DFT results

At the LDA level, NbSSe (P-6m2, No. 187) (P-6m2-ordered, unlike-pair fraction 5%) (remark: doubtful) shows a D(E) averaged from about 0.4 eV below to about 0.4 eV above E_F of 0.699 states/eV per atom.
According to r2SCAN, ordered Cs0.5Rb0.5Os2O6 (I-4m2, No. 119) has a D(E) averaged from about 0.4 eV below to about 0.4 eV above E_F of 0.534 states/eV per atom.
At the rev-vdW-DF2 level, WSiC2 (P3m1) (P3m1 order with 38% unlike pairs) shows a D(E) averaged from about 0.4 eV below to about 0.4 eV above E_F of 0.378 states/eV per atom.
At the PBEsol level, ScCo4Al8 (I4/mmm, No. 139) shows a D(E) averaged from about 0.4 eV below to about 0.4 eV above E_F of 0.649 states/eV per atom.
At the GFN1-xTB (tight binding) level, ordered NbW0.5Mo0.5S4 (Pmm2, No. 25) (+3% isotropic strain within the (010) plane) (remark: doubtful: it relaxed to a cell whose proportions differ from the given one's by over 8%) shows a D(E) averaged from about 0.4 eV below to about 0.4 eV above E_F of 0.527 states/eV per atom, a total energy per atom referenced to zero strain of 16.98 meV/atom and an average in-plane normal stress (+ tensile, − compressive) of 4.971 GPa.
At the AM05 level, ZrWN2 (P-6, No. 174) ((10-10) plane strained biaxially by -1.5%, remaining dimensions unchanged) shows a D(E) averaged from about 0.4 eV below to about 0.4 eV above E_F of 0.147 states/eV per atom, a total energy per atom referenced to zero strain of 12.20 meV/atom and an average in-plane normal stress (+ tensile, − compressive) of -11.72 GPa.
At the PBEsol level, WSb2 (Pnnm, No. 58) shows a D(E) averaged from about 0.4 eV below to about 0.4 eV above E_F of 0.740 states/eV per atom.
According to r2SCAN, ordered PbSi0.5Ge1.5 (P3m1, No. 156) (in the Sn2SiGe3 lattice) has a D(E) averaged from about 0.4 eV below to about 0.4 eV above E_F of 0.248 states/eV per atom.
According to PBEsol, ordered Ta0.75Nb0.25C (Pmmm, No. 47) has a D(E) averaged from about 0.4 eV below to about 0.4 eV above E_F of 0.318 states/eV per atom and an energy relative to the I4/mmm ordering of -0.527 meV/atom.
At the PBE level, CoSi (Pnma, No. 62) shows a D(E) averaged from about 0.4 eV below to about 0.4 eV above E_F of 0.501 states/eV per atom, a spin polarization near E_F of -12.83 % and a maximum local spin moment of 0.291 μ_B.
At the r2SCAN level, IrNi3Si8 (P4/mmm) shows a D(E) averaged from about 0.4 eV below to about 0.4 eV above E_F of 0.169 states/eV per atom.
According to PW91, BaPb3Al2Bi2O12 (I4mm, No. 107) (in the BaPb3Al2Nb2O12 lattice) has a D(E) averaged from about 0.4 eV below to about 0.4 eV above E_F of 0.044 states/eV per atom.
At the PW91 level, RuNiAl2 (I4/mmm, No. 139) shows a D(E) averaged from about 0.4 eV below to about 0.4 eV above E_F of 0.376 states/eV per atom and an energy relative to the Cmmm ordering of 22.48 meV/atom.
According to PBE+D3(BJ), Mo3ReS8 (Pmm2, No. 25) (+1% [100] uniaxial strain) has a D(E) averaged from about 0.4 eV below to about 0.4 eV above E_F of 0.251 states/eV per atom, a total energy per atom referenced to zero strain of 0.835 meV/atom and a σ_uniaxial (tensile > 0) of 1.675 GPa.
At the optB86b-vdW level, pyrite-type PdSe2 (-0.75% isotropic strain within the (110) plane) shows a D(E) averaged from about 0.4 eV below to about 0.4 eV above E_F of 0.581 states/eV per atom.
At the PBE level, Ni (Fm-3m) (spins alternating (111) planes) (remark: doubtful) shows a D(E) averaged from about 0.4 eV below to about 0.4 eV above E_F of 2.099 states/eV per atom.
At the GFN1-xTB (tight binding) level, Mo3VS7Se (Cm, No. 8) shows a D(E) averaged from about 0.4 eV below to about 0.4 eV above E_F of 0.409 states/eV per atom.
At the PBE level, RuCoNi2Si8 (P4mm) (+0.5% biaxial strain in the (001) plane) shows a D(E) averaged from about 0.4 eV below to about 0.4 eV above E_F of 0.302 states/eV per atom, a total energy per atom referenced to zero strain of 0.402 meV/atom and an average in-plane normal stress (+ tensile, − compressive) of 0.797 GPa.
According to r2SCAN, FeSeO4 (Cmcm) (remark: not the ground state) has a D(E) averaged from about 0.4 eV below to about 0.4 eV above E_F of 0.210 states/eV per atom, a spin polarization near E_F of 57.07 % and a maximum local spin moment of 3.259 μ_B.
At the PBE+D3(BJ) level, TiW2MoS8 (P3m1, No. 156) shows a D(E) averaged from about 0.4 eV below to about 0.4 eV above E_F of 0.135 states/eV per atom.
At the PBE level, Hf3C2N (C2/m, No. 12) shows a D(E) averaged from about 0.4 eV below to about 0.4 eV above E_F of 0.191 states/eV per atom.
According to PBE, Co3NiSi8 (Cmmm) (-4.5% biaxial strain in the (001) plane) has a D(E) averaged from about 0.4 eV below to about 0.4 eV above E_F of 0.257 states/eV per atom.
According to MS2, Ta4BC (I422, No. 97) has a D(E) averaged from about 0.4 eV below to about 0.4 eV above E_F of 0.427 states/eV per atom.
At the PBEsol level, cubic SrVO3 (FM state) shows a D(E) averaged from about 0.4 eV below to about 0.4 eV above E_F of 0.337 states/eV per atom and a spin polarization near E_F of 13.89 %.
According to PBE, Ti3W2VN6 (Amm2, No. 38) (P = 2 GPa) has a D(E) averaged from about 0.4 eV below to about 0.4 eV above E_F of 0.421 states/eV per atom.
According to r2SCAN, InLiO (C2/m, No. 12) (P = 2 GPa) has a D(E) averaged from about 0.4 eV below to about 0.4 eV above E_F of 0.116 states/eV per atom.
According to PBE, NaVS2 (C2/m, No. 12) ((001) plane strained biaxially by +4.5%, remaining dimensions unchanged) (remark: doubtful) has a D(E) averaged from about 0.4 eV below to about 0.4 eV above E_F of 0.750 states/eV per atom.
At the PW91 level, Nb3W3C5 (Cm, No. 8) shows a D(E) averaged from about 0.4 eV below to about 0.4 eV above E_F of 0.420 states/eV per atom.
At the r2SCAN level, Cr5B2Si (I4/mcm, No. 140) (in the V5B2Si lattice) shows a D(E) averaged from about 0.4 eV below to about 0.4 eV above E_F of 1.035 states/eV per atom.
According to PBE, scheelite-type YCrO4 (+2% isotropic strain within the (001) plane) has a D(E) averaged from about 0.4 eV below to about 0.4 eV above E_F of 0.340 states/eV per atom, a spin polarization near E_F of 97.12 %, a maximum local spin moment of 0.768 μ_B, a total energy per atom referenced to zero strain of 7.270 meV/atom and an average in-plane normal stress (+ tensile, − compressive) of 4.875 GPa.
According to r2SCAN, ordered Ta0.5Nb0.5WS4 (P1, No. 1) (-3% isotropic strain within the (100) plane) (remark: doubtful: the average over energy may be far from the value at the Fermi level itself, and can even change the other way) has a D(E) averaged from about 0.4 eV below to about 0.4 eV above E_F of 0.401 states/eV per atom.
According to PBE, Hf2TiNbN4 (Pmn21) (+2% biaxial strain in the (001) plane) has a D(E) averaged from about 0.4 eV below to about 0.4 eV above E_F of 0.384 states/eV per atom, a total energy per atom referenced to zero strain of 15.32 meV/atom and an average in-plane normal stress (+ tensile, − compressive) of 11.04 GPa.